Simulation summary

Formula; Space group; Case; Method; Remark; Surface energy γ [J/m²]
Mg₂MnSe₃; Imm2; (100)-oriented surface, film thickness 4.2 Å; r2SCAN meta-GGA; not the ground state; 0.46
Bi₃SbTe₆; P2₁/m; (010)-oriented surface, film thickness 8.6 Å; r2SCAN meta-GGA; -; 0.22
Fe₄Rh₅Zn; P4/mmm; (110)-oriented surface, film thickness 4.2 Å; DFT (PBEsol); -; 2.19
CaTl₃; Pm3̄m; (111)-oriented surface, film thickness 16.5 Å; DFT (PBEsol); -; 0.49